Task: estimate the BLYP+U result for HoFe3Cu2 (No. 191).
Answer: calculated bandgap energy 0.00 eV

Q: What does HSE12s give for Rh5Cu2 (Immm) (+2.4% uniaxial strain along [001])?
A: The calculated bandgap energy is 0.00 eV.

Q: What does DFT (r2SCAN) give for IrNi6Ag (No. 123)?
A: The calculated bandgap energy is 0.00 eV.

Experimentally, unstrained Fe3Al (Fm-3m) has a band gap of 0 eV (metallic, no gap).
Q: What does DFT (r2SCAN) give for Fe3Al (triiron aluminide) (No. 139) (under biaxial strain of -2% in the (001) plane)?
A: The calculated bandgap energy is 0.00 eV.